An O atom (bonded to 1 In, 1 Ga and 2 Zn; 3.32 Å from the defect) at an O vacancy (charge 0; the missing O was bonded to 3 In and 1 Ga; nearest metals Ga at 1.4 Å, In at 1.9 Å, In at 2.2 Å, In at 2.6 Å and Ga at 3.4 Å) in a-InGaZnO₄ was studied in DFT-r2SCAN (remark: such values missed their lab check; a learned potential made the glass), where its ¹⁷O C_Q equals -2.83 MHz and its η_Q equals 0.78.